Calculated properties

formula  space group  case  theory  remark  adsorption energy per F atom relative to ½ F2 (negative = bound, no ZPE) [eV]
WSi2  I4/mmm, No. 139  isolated 1.14 nm thick (110) slab, 5 layers of atoms, upper face decorated with ordered fluorine adatoms at an areal density of 5.6 nm⁻²  RPBE on rescaled r²SCAN geometries  not checked against measurements  -3.46